Task: estimate the DFT-PBEsol result for GeSiN2O (space group Cm, no. 8) ((001)-plane biaxial strain: +1%).
Answer: longest distance from N to its first shell of neighbours 1.839 Å and strain normal to the (001) plane -0.272 %

Q: What does DFT-PBEsol give for Ta2W2MoN5 (space group C2) (at 8 GPa)?
A: The longest distance from N to its first shell of neighbours is 2.203 Å and the change in volume is -1.988 %.